Computed values

DFT-PBEsol gives Zr₄PtZn [C2/m, No. 12] a shortest distance from Zr to its first shell of neighbours of 2.856 Å and a longest distance from Zr to its first shell of neighbours of 3.723 Å. PBE+D3(BJ) predicts that ordered ZrW₀.₅Mo₀.₅S₄ [Pm, No. 6] has a shortest distance from Zr to its first shell of neighbours of 2.514 Å and a longest distance from Zr to its first shell of neighbours of 2.600 Å. DFT-r2SCAN gives ordered PbZr₀.₅Ti₀.₅O₃ [I4mm, No. 107] (-2.4% biaxial strain in the (001) plane, other dimensions held) (remark: doubtful) a shortest distance from Zr to its first shell of neighbours of 1.945 Å and a longest distance from Zr to its first shell of neighbours of 2.374 Å. DFT-PBEsol predicts that HfZr₅N₆ [C2/m, No. 12] has a shortest distance from Zr to its first shell of neighbours of 2.270 Å and a longest distance from Zr to its first shell of neighbours of 2.306 Å. DFT-r2SCAN gives ordered Hf₀.₂₅Zr₀.₅Ti₀.₂₅Si [Pm, No. 6] a shortest distance from Zr to its first shell of neighbours of 2.689 Å and a longest distance from Zr to its first shell of neighbours of 2.952 Å. DFT-PBEsol predicts that Pb₃ZrTi₂O₉ [Pm, No. 6] has a shortest distance from Zr to its first shell of neighbours of 1.964 Å and a longest distance from Zr to its first shell of neighbours of 2.109 Å. DFT-PBEsol predicts that CuZr [Cm, No. 8] has a shortest distance from Zr to its first shell of neighbours of 2.674 Å and a longest distance from Zr to its first shell of neighbours of 3.271 Å. DFT-r2SCAN gives ordered Hf₀.₇₅Zr₀.₂₅O₂ [P4̄2m, No. 111] (-1% uniaxial strain along [001]) (remark: doubtful: two programs disagree under PBEsol) a shortest distance from Zr to its first shell of neighbours of 2.081 Å and a longest distance from Zr to its first shell of neighbours of 2.081 Å.